DFT results

Compound  Case  Theory  S-H distance (bond that the reaction breaks) [Å]  S-H Mayer bond order (bond that the reaction breaks)  Rh-S distance (bond that the reaction forms) [Å]  Rh-S Mayer bond order (bond that the reaction forms)  Rh-H distance (bond that the reaction forms) [Å]  Rh-H Mayer bond order (bond that the reaction forms)
pre-reaction complex of the gas-phase oxidative addition RhCl3 + H2S → RhH(SH)Cl3  singlet  ωB97X-D3(BJ)  1.35  0.94  2.18  0.97  2.78  0.00